First-principles data

We ran r²SCAN ΔSCF on HSE06 geometries on an O atom (bonded to 2 Si at 1.62 to 1.66 Å with an angle of 135°; 0.2 Å into the amorphous SiO2 from the interface) in a stack of SiO2/Si(110) structure after nitridation (remark: atoms' shifts narrowly missed their lab check; one small model of the interface) and found that its O 1s core-level shift with respect to the mean binding energy in the a-SiO2 interior is -0.98 eV.